Computed values

formula & space group & system & theory & remark & result \\
\hline
the reaction SiH3Cl* → SiH2Cl* + H* on Si-terminated Mo3Si(110) precovered with 5.9 I per nm² & - & 1.35 nm² cell & harmonic transition-state theory on r2SCAN+rVV10//rev-vdW-DF2 & the same calculation in rev-vdW-DF2 missed its lab check on clean surfaces' barriers; the layer rearranges into a higher form than its reference, and a lower one may exist; getting through the layer probably has a higher barrier & log10 of the forward rate constant in s⁻¹ at 200 °C 4.0; log10 of the forward rate constant in s⁻¹ at 300 °C 5.2; log10 of the forward rate constant in s⁻¹ at 400 °C 6.0; common logarithm of the rate constant of the back reaction in s⁻¹ per site, at 300 °C and unit coverages 12.7; log10 of the reactive sticking coefficient at 300 °C, neglecting site blocking by the layer -7.7 \\
the reaction CH3CHCH* → CH2CHCH* + H* on Ni/Si-terminated NiSi(010) (axes b < a < c) & - & - & harmonic transition-state theory on rev-vdW-DF2 & this method missed its lab check on barriers & log10 of the forward rate constant in s⁻¹ at 200 °C 4.2; log10 of the forward rate constant in s⁻¹ at 300 °C 5.6; log10 of the forward rate constant in s⁻¹ at 400 °C 6.6; common logarithm of the rate constant of the back reaction in s⁻¹ per site, at 300 °C and unit coverages 4.6 \\
hydroxylated monoclinic HfO2(-111) surface with terminal and bridging OH densities of 2.3 and 2.3 nm⁻², respectively & - & reaction O-Zr(NMe2)3* + H2O → O-Zr(NMe2)2(OH)* + HNMe2 (co-reactant's ligand exchange; following O-H* + Zr(NMe2)4 → O-Zr(NMe2)3* + HNMe2; the grafted Zr is bonded to two O of the surface), 1.31 nm² cell & transition-state theory on RPBE//r2SCAN+rVV10 & r2SCAN+rVV10 missed its lab check on barriers; the barrier may be largely the molecule's release from another site & log10 r (r in s⁻¹ per free site), from the gas phase at 1 Torr and 300 °C -3.8; log10 r (r in s⁻¹ per free site), from the gas phase at 1 Torr and 400 °C -3.0; log10 of the rate constant in s⁻¹ from the adsorbed state at 100 °C -2.7; log10 of the rate constant in s⁻¹ from the adsorbed state at 200 °C 0.6; log10 of the rate constant in s⁻¹ from the adsorbed state at 300 °C 2.8; log10 of the rate constant in s⁻¹ from the adsorbed state at 400 °C 4.3 \\
(2×1)-reconstructed Si(100) carrying one F on every dimer atom & - & etch step F(g) → F (on the site's own Sn), with the surface's Si-Si parted, and Si-F formed, and Sn-F parted (the first reaction of F• near the Sn-Si back bond of (*Si)SnF3; once the site has reacted with 2 F2; Sn in place of the reacting Si atom), 1.18 nm² cell & r2SCAN+rVV10 & - & ZPVE correction to ΔE_rxn (product relative to separated reactants) 0.06 eV \\
a Si dangling bond (backed by two C and one N) near the interface of nitrided SiO2 on 4H-SiC(11-20) & - & 0.6 Å into the 4H-SiC from interface 1, total charge 0, reaction: Si• + H2O → Si-OH + H & HISS & one path at one site in one model; the bonds that change differ from those named; not checked against measurements & backward barrier 1.16 eV \\
amorphous InGaZnO_x (In/Ga/Zn molar ratio 3/2/1) & - & O atom (bonded to 2 In and 2 Zn; 2.65 Å from the defect) at an O vacancy (charge +2; the missing O was bonded to 3 In and 1 Zn; nearest metals In at 2.3 Å, In at 2.3 Å, Zn at 2.5 Å, In at 2.5 Å and Ga at 3.4 Å) & HSE06 on r2SCAN geometries & such values missed their lab check; a learned potential made the glass; includes a lasting rearrangement of the glass & C_Q(¹⁷O) -2.12 MHz \\
reaction ScCp2Cl* + SiH3* → ScCp2* + SiH3Cl* on Sc/Si-terminated ScSi(010) (axes c < a < b) & - & - & harmonic transition-state theory on rev-vdW-DF2 & this method missed its lab check on barriers & common logarithm of the rate constant of the forward reaction in s⁻¹ per site, at 200 °C and unit coverages -4.6; common logarithm of the rate constant of the forward reaction in s⁻¹ per site, at 300 °C and unit coverages -1.8; common logarithm of the rate constant of the forward reaction in s⁻¹ per site, at 400 °C and unit coverages 0.1; common logarithm of the rate constant of the back reaction in s⁻¹ per site, at 300 °C and unit coverages 10.6 \\
amorphous In-Ga oxide (In:Ga = 2:1) & - & O atom (bonded to 3 In; 2.99 Å from the defect) at an O vacancy holding one H (charge -1; as H on metal; the missing O was bonded to 2 In and 1 Ga; nearest metals In at 1.9 Å, In at 2.0 Å, Ga at 2.8 Å, In at 3.4 Å and In at 3.4 Å) & HSE06 on r2SCAN geometries & such values missed their lab check; a learned potential made the glass; it may ionize in a larger cell; metals trap two of the electrons, and in HSE06 such forms are almost never as stable as charge +1; includes a lasting rearrangement of the glass & C_Q(¹⁷O) 2.26 MHz \\
hexagonal La2O3 & P-3m1, no. 164 & substitutional Hf impurity at the La site (HfLa), net spin 0 μB at charge +1 and 1 μB at charge 0, in a metastable form at charge +1 & HSE06 & a lower state was found; one charge is never the lowest (negative U) & ΔQ in the one-dimensional configuration coordinate diagram (+1/0) 2.90 amu^½ Å; largest atomic displacement between the +1 and 0 charge states 0.11 Å \\
non-crystalline In-Ga oxide of metal composition In:Ga = 1:2 & - & In atom (with a share of the trapped electrons; neighbours O at 2.11, 2.22, 2.31 and 2.45 Å; nearest metal Ga at 2.69 Å; 3.39 Å from the defect) at interstitial H (charge -1; as a hydroxyl; nearest metals Ga at 2.4 Å, Ga at 2.5 Å, Ga at 2.7 Å, Ga at 2.8 Å and In at 3.2 Å) & HSE06 ΔSCF on r2SCAN geometries & not checked against measurements; a learned potential made the glass; it may ionize in a larger cell; metals trap two of the electrons, and in HSE06 such forms are almost never as stable as charge +1; without the cell's charged background, about 0.2 eV higher per unit of positive charge & In 3d core-level shift (CLS) from the mean In binding energy in the pristine film -0.90 eV \\
cubic BAs & F-43m & C on As's site next to C on As's site, charge 0, Cs symmetry & r2SCAN & the structure may be metastable in r2SCAN; further local modes may be missing & shortest C–B bond length at the defect (64-site supercell, single k-point) 1.599 Å; mean C–B distance (3 B neighbours) at the defect C with the longer distance to its nearest B, 64-site cell, 1 k-point 1.624 Å; net spin magnetic moment 0 μB \\
adsorbate-free β-Ga2O3(010) & - & ligand transfer O* + BF3 → O-BF2* + F*, which hands F to a top Ga atom (originally bonded to 3 O), 1.37 nm² cell & transition-state theory on rev-vdW-DF2//r2SCAN+rVV10 & not checked against measurements; the surface is metastable, as it has a lower form & log10 of the rate constant (s⁻¹) from the adsorbed state at 150 °C 11.1; log10 of the rate constant (s⁻¹) from the adsorbed state at 250 °C 11.5; log10 of the rate constant (s⁻¹) from the adsorbed state at 350 °C 11.8 \\
wurtzite GaN & P63mc & Mg on Ga's site next to Mn on Ga's site, charge 0, spin 3/2, about Cs symmetry, nucleus: Ga with 4 N at 1.94 to 1.95 Å, 3.22 Å from the atom with the most spin, mean of 2 alike & HSE06 & the isotropic part lacks core polarization & isotropic hf interaction constant a of ⁶⁹Ga 18.9 MHz; ⁶⁹Ga anisotropic hyperfine parameter b (A∥ = a + 2b) 1.61 MHz \\
reaction 2 Ni(iPr-amd)2(g) + 1/2 Si2Cl6(g) + 15/2 H2(g) → Ni2Si(s) + 4 CH3CH(CH3)NCHCH3(g) + 4 CH3CHCH2(g) + 3 HCl(g) + 4 NH3(g) & - & iPr-amd: N,N'-diisopropylacetamidinate & RPBE//rev-vdW-DF2 & this method missed its lab check, putting depositions too far uphill & reaction energy without zero-point or thermal corrections -3.53 eV; Gibbs free energy change at 200 °C for gaseous reactants and products each at 1 bar -8.45 eV; Gibbs free energy change at 300 °C for gaseous reactants and products each at 1 bar -9.57 eV; Gibbs free energy change at 400 °C for gaseous reactants and products each at 1 bar -10.64 eV \\
orthorhombic TiSi2 & Cmcm, no. 63 & freestanding 0.8-nm-thick (110)-oriented thin film, 14 atomic layers, both faces Si-terminated and cut 0.40 Å above the next Si layer & RPBE on rescaled r2SCAN geometries & this method missed its lab check on elements' work functions & work function 4.98 eV \\
gaseous Te(iPr)F & - & name: fluoro(isopropyl)tellurium & binary-encounter-Bethe (BEB) theory on G0W0 levels//ωB97X-D3(BJ) & not checked against measurements & σ_ion (total, electron impact, 70 eV) 14.8 Å²; σ_ion (total, electron impact, 100 eV) 14.3 Å²; σ_ion (total, electron impact, 200 eV) 11.3 Å²; σ_ion (total, electron impact, 500 eV) 6.60 Å²; σ_ion (total, electron impact, 1000 eV) 4.00 Å² \\
HfZrO4 & Pc, no. 7 & substitutional Sr impurity at the Hf site (SrHf), net spin 1 μB at charge -1 and 0 μB at charge -2 & HISS & one charge is never the lowest (negative U); such values missed their lab check & lattice relaxation energy in charge state -1, starting from the relaxed structure of charge state -2 1.45 eV; electron–phonon coupling strength (Huang–Rhys factor) in charge state -1, from the geometry of charge state -2 39; ħΩ (charge -1, -1/-2 configuration coordinate) 33 meV; lattice relaxation energy in charge state -2, starting from the relaxed structure of charge state -1 1.77 eV; electron–phonon coupling strength (Huang–Rhys factor) in charge state -2, from the geometry of charge state -1 48; ħΩ (charge -2, -1/-2 configuration coordinate) 34 meV \\
C substituting for O, with H added, near the a-Al2O3/a-InGaZnO4 interface & - & 3.5 Å into the amorphous InGaZnO4 from interface 2 & r2SCAN & one site in one model; a nearby site is lower; a lower state of another sort isn't counted; includes a wider rearrangement of the stack; an unsure charge correction; not checked against measurements & binding energy of H relative to a free H atom (positive if bound), charge state +4 before and after binding 1.14 eV \\
amorphous InGaZnO_x (In/Ga/Zn molar ratio 4/1/1) & - & O atom (bonded to 3 In and 1 Zn; 3.34 Å from the defect) at interstitial H (charge +1; as a hydroxyl; nearest metals In at 2.4 Å, In at 2.6 Å, In at 2.7 Å, Ga at 2.8 Å and Ga at 2.8 Å) & LAK on r2SCAN geometries & such values missed their lab check; a learned potential made the glass; includes a lasting rearrangement of the glass & C_Q(¹⁷O) 1.23 MHz \\
VN & P-6m2 & Sn migration by the vacancy mechanism, on N's site, paired with a vacancy of N & r2SCAN & not checked against measurements; a structure wasn't relaxed in its final electronic state & solute–vacancy binding energy (positive = attractive) 0.86 eV \\
cleavage of the Ga–O bond by HCl in water for the Ga(OH)2(H2O)-OGa(OH)2(H2O) cluster model of Ga2O3 & - & 3 further explicit waters, etchant at 1 mol/L, its parts already together, a path on which the metal first binds the new group & B3LYP-D4/C-PCM & this method missed its lab check; the metal has fewer neighbors than in many solids, so may react far more easily than its film; the metal may hold too few waters; ωB97M-V's barriers on metals are below measured ones; forms with a further bridge, which can be much lower, were left out & Gibbs free energy rise ΔG (25 °C, between the two barrier-defining points of ωB97M-V) 12.7 kJ/mol \\
the gas-phase abstraction RuH2(PF3)4 + H → RuH(PF3)4 + H2 & - & - & transition-state theory with Eckart tunneling on PW6B95-D3(BJ)//ωB97X-D3(BJ) & not checked against measurements & log10 k at 100 °C (high-pressure limit, k in cm³ molecule⁻¹ s⁻¹) -10.6; log10 k at 200 °C (high-pressure limit, k in cm³ molecule⁻¹ s⁻¹) -10.5; log10 k at 300 °C (high-pressure limit, k in cm³ molecule⁻¹ s⁻¹) -10.4; log10 k at 400 °C (high-pressure limit, k in cm³ molecule⁻¹ s⁻¹) -10.3 \\
tetragonal HfSiO4 & I4_1/amd, no. 141 & La-vacancy pair (LaHf–VO), charge +2, spin 1/2, about C1 symmetry, nucleus: O with 1 Si at 1.65 Å and 2 Hf at 2.10 to 2.88 Å, with the most spin & DD-PBE0 on HSE06 geometries & the defect's images may have set the spin's place & ¹⁷O isotropic hyperfine coupling constant -55.7 MHz; anisotropic part b of the ¹⁷O hyperfine interaction (A∥ = a_iso + 2b) -96.9 MHz; ¹⁷O nuclear quadrupole coupling e²Qq/h -10.0 MHz; Voronoi atomic spin population ρ 0.594 electrons \\
HfO2:(Ca,Mo) in the polar Pca2₁ phase, on 3.12% and 3.12% of cation sites respectively & - & stress-free, one quasi-random Hf30CaMoO64 cell, uniform polarization reversal with oxygen crossing the cation planes, through Pbcm & r2SCAN+rVV10 & - & transition-state cell volume normalized per cation site 32.44 Å^3; theoretical energy gap (at the transition state) 2.08 eV \\